compound & space group & case & theory & remark & result \\
\hline
unsupported 8-cation-layer slab model of the (01-12) surface of α-Al$_{2}$O$_{3}$ (corundum, R-3c) & - & Miller indices referred to a 4.8 × 4.8 × 13.0 Å cell, 1 HF adsorbed per 24 Å² surface cell on each side & one-shot HSE06 on r²SCAN+rVV10 orbitals and geometries & this method missed its lab check; sensitive to the arrangement of H; the k-mesh can miss a band edge & ionisation energy (from the bulk band edge, mean of both faces) 9.51 eV \\
hydroxylated monoclinic ZrO2(-111), with 4.5 bridging OH per nm² & - & reaction Hf(MeCp)2Me(OMe) → Hf(MeCp)2(OMe)* + Me* (Hf(MeCp)2Me(OMe) = methoxo(methyl)bis(methylcyclopentadienyl)hafnium), 1.33 nm² cell, gas at 10 Pa & transition-state theory on rev-vdW-DF2//r²SCAN+rVV10 & this method missed its lab check on sticking probabilities; includes a rearrangement of the surface; with estimated vibrations & log10 of the rate constant of the reaction from the adsorbed state in s⁻¹ (250 °C) 4.3 \\
an O vacancy with added S near the interface of amorphous Al2O3 on bixbyite In2O3(001) & - & 0.1 Å into the amorphous Al2O3 from interface 1 & HISS & one site in one model; includes a wider rearrangement of the stack; not checked against measurements & binding energy (positive if bound) relative to a free S atom (charge +1 before and after) 1.74 eV; binding energy (positive if bound) relative to a free S atom (charge 0 before and after) 2.83 eV; binding energy (positive if bound) relative to a free S atom (Fermi level at the CBM of bixbyite In2O3) 2.83 eV \\
Cu$_{2}$O(111) at zero adsorbate coverage & - & reaction Cu* + Hacac(g) → Cu vacancy holding 1 H + Cu(acac)(g) at a top Cu atom (originally bonded to 1 O), surface unit cell of 1.24 nm² & r²SCAN+rVV10 & this method missed its lab check on which materials etch; its electronic state is in doubt & overall reaction energy per atom removed 1.74 eV \\
cubic carbon (C) & Fd-3m & Sn_C at a 60-degree perfect dislocation, Burgers vector 1/2⟨110⟩, line along ⟨110⟩, glide plane (111), core structure: glide set, with a 5/7 ring and its core atoms paired along the line, one defect per 10.1 Å of line & HSE06 on r²SCAN geometries & not checked against measurements & most stable charge state (at the core, Fermi level at mid-gap) 0.00 e; most stable charge state (in the bulk, Fermi level at mid-gap) 0.00 e; transition level above the bulk valence band (0/-1, at the core) 3.02 eV; transition level above the bulk valence band (-1/-2, at the core) 4.12 eV \\
amorphous SiO$_{2}$ with 4.1×10¹⁴ OH/cm² & - & reaction C2H6ClOSi* + H* → C2H7ClOSi at a full inhibitor layer of dichlorodimethylsilane (bound by SiMe2Cl2 + H* → SiC2H6Cl* + HCl; 2.8 per nm²), 1.45 nm² surface unit cell & r²SCAN+rVV10 & this method missed its lab check on layers' densities and losses; one patch of a glass that a learned potential made; the slab has a lower form & activation barrier 1.94 eV; reaction energy (to the adsorbed products) 1.87 eV; reaction energy (to the separated products) 2.51 eV; desorption energy of the gaseous product 0.64 eV \\
cubic platinum dialuminide (PtAl$_{2}$) & Fm-3m & H bound to the Pt vacancy, nearest neighbors of H: 2 Al & r2SCAN & not checked against measurements & binding energy of interstitial H to the vacancy (positive if they attract, without zero-point energy) 0.64 eV; binding energy of interstitial H to the vacancy (positive if they attract, with zero-point energy) 0.65 eV \\
cubic scandium(III) oxide & - & molybdenum substitutional on scandium ($\mathrm{Mo_{Sc}}$), lattice site of multiplicity 8 and Wyckoff letter a, bonded to 6 O, bond lengths averaging 2.12 Å & r2SCAN & the spin is unsure & unpaired electrons (charge +3) 0.0; unpaired electrons (charge +2) 1; unpaired electrons (charge +1) 2; unpaired electrons (charge 0) 3; unpaired electrons (charge -1) 2; local moment on the Mo atom (charge +2, in its PAW sphere) 0.82 μB \\